First-principles data

| Crystal | Case | Method | Remark | Energy change on moving the solute from a substitutional site in bulk Al3Sc to the most stable segregation site [eV] |
|---|---|---|---|---|
| Co substituting for Sc at the Σ5 (310)[001] symmetric tilt grain boundary in L1_2-Al3Sc | solute concentration at the boundary of 1 atom/1.06 nm² | RPBE | not checked against measurements; the solute relaxes over 1 Å off that site | -1.28 |